Calculated properties

hydroxylated (0001) slab of wurtzite ZnO (bridging OH: 5.6 nm⁻²), N atom (bonded to 3 Si, and to Zn of the surface) of intact adsorbed trisilylamine, adsorbate coverage of 0.92 per nm²; r2SCAN+rVV10 (remark: the slab has an unscreened polarization field; at best metastable, as a reacted form is lower; a bond of the surface opens); shortest bond length N-Si 1.78 Å; longest bond length N-Si 1.80 Å; bond length N-Zn (to the surface) 2.14 Å; height above the adsorbate-free surface's top heavy atom 0.8 Å
bare (10-10)-oriented β-Si3N4 surface, surface N atom (bonded to 4 Si; 1.9 Å below the adsorbate-free surface's top heavy atom; one of 2 alike) beside reacted InMe3 (split into CH3In (on N) and 2 × CH3 (on Si)), adsorbate coverage of 0.76 per nm²; r2SCAN+rVV10 (remark: other products may be lower); shortest bond length N-Si 1.83 Å; longest bond length N-Si 2.15 Å
a-Si2N2O carrying 1.7 NH2, 3.4 OH and 3.4 NH groups per square nanometre, surface N atom (bonded to 2 Si, and to O of the adsorbate; 3.4 Å below the adsorbate-free surface's top heavy atom) beside reacted O2 (split into O (on N) and O (on Si)), adsorbate coverage of 0.85 per nm²; r2SCAN+rVV10 (remark: one small patch, and a learned potential made the glass; the surface is metastable, as it has a lower form; other products may be lower); shortest bond length N-Si 1.80 Å; longest bond length N-Si 1.81 Å; bond length N-O (to the adsorbate) 1.32 Å